According to r2SCAN, an O atom (bonded to 2 In and 1 Zn; 3.50 Å from the defect) at an O vacancy holding two H (charge 0; as two H on metals; the missing O was bonded to 2 In and 2 Zn; nearest metals In at 1.9 Å, In at 2.2 Å, Zn at 2.3 Å, Zn at 2.3 Å and Ga at 3.4 Å) in amorphous InGaZnO4 of low density (5.24 g/cm³) (remark: not checked against measurements; a learned potential made the glass; with the core hole its sign may differ) has an initial-state contribution to the O 1s binding energy shift from the average over O atoms in the defect-free film of -0.45 eV and an initial-state O 1s core-level binding energy shift relative to the same atom in the defect-free structure of 0.06 eV.